{"compound": "NpICl3", "space_group": "P2_1/m, no. 11", "method": "HSE06", "theoretical bandgap energy [eV]": 2.0}
{"compound": "Zn3CaCs4F12", "space_group": "R-3m, no. 166", "method": "r²SCAN shifted to the HSE06 gap", "absorption threshold for vertical transitions at α = 1 μm⁻¹ [eV]": 8.67, "theoretical blueshift of the absorption onset from the bandgap [eV]": 1.01, "absorption threshold for vertical transitions at α = 10 μm⁻¹ [eV]": 9.15, "coefficient of direct absorption for 589 nm light [per μm]": 0.00, "theoretical maximum power conversion efficiency of a 0.5 μm thick solar cell from direct absorption [%]": 0.0}
{"compound": "CuLaPO", "space_group": "P4/nmm, no. 129", "method": "r2SCAN", "imaginary part of the dielectric constant due to interband transitions at 3 eV": 3.8, "imaginary part of the dielectric constant due to interband transitions at 5 eV": 5.0}
{"compound": "BiGdSr2O6", "space_group": "P2_1/c, no. 14", "method": "r2SCAN", "Sr-site V_zz [×10²¹ V/m²]": -5.21, "quadrupole asymmetry parameter for strontium": 0.06, "abs(C_Q) for Sr [MHz]": 38.4, "maximum strontium nuclear quadrupole resonance (NQR) frequency [MHz]": 6.40, "Gd-site V_zz [×10²¹ V/m²]": 3.18, "quadrupole asymmetry parameter for gadolinium": 0.66}